When TiNb4Si2Sb (I4/mcm, No. 140) is calculated with r²SCAN, the cell volume per atom is 17 Å3/atom.

We ran HSE on Pb15PdS32 (I4, No. 79) and found that its cell volume per atom is 24 Å3/atom.

We ran r2SCAN+rVV10 on Mo3As4 (P6_3/m, No. 176) and found that its cell volume per atom is 19 Å3/atom.

We ran r²SCAN on Y2HfN3 (P6_3/mmc, No. 194) and found that its cell volume per atom is 13 Å3/atom.

We ran r2SCAN+rVV10 on CaPbSe2 (P4/mmm, No. 123) and found that its cell volume per atom is 28 Å3/atom.

When NaSr11B4N12 (P4/mmm, No. 123) is calculated with r²SCAN, the cell volume per atom is 17 Å3/atom.

When ZnReSiO2N2 (P-4m2, No. 115) is calculated with r²SCAN, the cell volume per atom is 10 Å3/atom.

When CdZnMn2Te4 (I-42m) is calculated with r2SCAN+rVV10, the cell volume per atom is 31 Å3/atom.

We ran r²SCAN on Sc3Hf6Co8 (P4/m) and found that its cell volume per atom is 16 Å3/atom.

We ran r²SCAN on LaOs2Ge2 (I4/mmm, No. 139) and found that its cell volume per atom is 19 Å3/atom.

We ran r2SCAN+U+rVV10 on Cu4WO5 (P4/nmm, No. 129) and found that its cell volume per atom is 14 Å3/atom.

We ran r²SCAN on Ag3TaO4 (C2/c, No. 15) and found that its cell volume per atom is 14 Å3/atom.

We ran r²SCAN on LaY(BO3)2 (P1, No. 1) and found that its cell volume per atom is 12 Å3/atom.

We ran HSEsol on Cu11MgHg6Sn5BTe24 (P1, No. 1) and found that its cell volume per atom is 29 Å3/atom.

We ran r2SCAN+rVV10 on KCa4Hg2TlC16 (P3m1) and found that its cell volume per atom is 17 Å3/atom.

When Cs2RbTeF (Imma) is calculated with r²SCAN, the cell volume per atom is 38 Å3/atom.